Simulation summary

DFT-HSE06 predicts that AuAgF6 (P312) has a lattice constant a of 5.399 Å and a lattice constant c of 5.202 Å.
DFT-PBEsol predicts that D019 WCo3 has a density of states within about 0.4 eV of the Fermi level of 0.826 states/eV per atom, a spin polarisation near the Fermi level of -4.27 % and a largest spin moment on one atom of 0.315 μB.